Nb2InC MAX phase (space group P63/mmc) / r²SCAN / total magnetic moment per atom: 0.0 μB/atom
monoclinic Sc4V6C9 (space group P2/m) / r²SCAN / total magnetic moment per atom: 0.0 μB/atom